DFT results

When Ga₆Y₂Sr (space group P6/mmm) is calculated with r2SCAN meta-GGA, the mean net atomic charge of Sr from Bader analysis is 1.34 e, the mean net atomic charge of Y from Bader analysis is 1.67 e and the mean net atomic charge of Ga from Bader analysis is -0.78 e. We ran r2SCAN meta-GGA on Na2YCuF8 (space group P-1) and found that its mean net atomic charge of Na from Bader analysis is 0.91 e, its mean net atomic charge of Y from Bader analysis is 2.40 e, its mean net atomic charge of Cu from Bader analysis is 1.59 e and its mean net atomic charge of F from Bader analysis is -0.73 e.